DFT results

[HISS] Ni2Se2Y7 (Imm2, no. 44): electronic density of states near the Fermi level (within about 0.4 eV) = 0.586 states/eV per atom